Calculated properties

A (001) film of WNbSi4 (about 12 Å thick, with Ge for the outermost Si) was studied in PBEsol, where its WF equals 4.31 eV.

Within r2SCAN, In2GaAlP4 (P-4m2, no. 115) is found to have an a-axis length of 4.009 Å and a lattice parameter c of 11.39 Å.

Within r²SCAN+rVV10, the (110) surface of CoRu (P4/mmm) (10.8 Å film) (remark: doubtful) is found to have a total magnetic moment per atom of 1.09 μB per atom.

orthorhombic NiGe(001) surface (Pnma, no. 62) (film thickness 5.7 Å) was studied in PBEsol, where its avg. NN distance rNN equals 2.316 Å, its height difference between the highest and lowest nuclei in the film equals 4.455 Å and its shortest interatomic distance d_min equals 2.303 Å.